First-principles data

Calculations on MgSnTe2 (R-3m) with MACE-MPA-0 (machine-learned potential) yield a formation energy per atom of -0.56 eV atom⁻¹. With DFT-PBEsol, we obtain for zirconium monoarsenide (ZrAs) (P63/mmc) (initially NiAs-type) a formation energy per atom of -1.14 eV atom⁻¹. With LAK, we obtain for GaAl2BP4 (Amm2) (remark: doubtful: it includes the strain energy of another functional's geometry) a formation energy per atom of -0.44 eV atom⁻¹. With r2SCAN-L, we obtain for Mg3Sc2Fe (P4/mmm) a formation energy per atom of -0.08 eV atom⁻¹. With DFT-PBEsol, we obtain for copper indium diselenide (CuInSe2) (P3m1) a formation energy per atom of -0.35 eV atom⁻¹. Measurements on CuInSe2 (I-42d) find a formation enthalpy of -200 kJ/mol. Calculations on MgRhZn (P-62m) with hybrid DFT (HSE06) (remark: doubtful: it includes the strain energy of another functional's geometry) yield a formation energy per atom of -0.43 eV atom⁻¹. Calculations on In2Al2PSb2As (C2) with DFT (LDA) yield a formation energy per atom of -0.25 eV atom⁻¹. Calculations on Fe5In (P-3m1) with PET-OMat-S (machine-learned potential) yield a formation energy per atom of 0.12 eV atom⁻¹. Calculations on Hf2ZrTiS8 (Pm) with vdW-DF3-opt2 (remark: doubtful: it includes the strain energy of another functional's geometry) yield a formation energy per atom of -1.66 eV atom⁻¹. Calculations on CaYRh4 (F-43m) with DFT (LDA) (remark: doubtful: it includes the strain energy of another functional's geometry) yield a formation energy per atom of -0.58 eV atom⁻¹. With DFT-PBEsol, we obtain for LiCdAs (P63mc) a formation energy per atom of -0.41 eV atom⁻¹. Calculations on Ga2SnI6 (R3) with rVV10 yield a formation energy per atom of -0.83 eV atom⁻¹.